Task: estimate the MACE-MPA-0 (machine-learned potential) result for Hf3Ru6InGa2 (space group Immm).
Answer: vt (polycrystal) 2.893 km/s and θD from elastic constants 382.2 K

Task: estimate the SevenNet-0 (machine-learned potential) result for Mg4Cu3AgAl4 (space group P2/m).
Answer: vt (polycrystal) 2.413 km/s and θD from elastic constants 316.8 K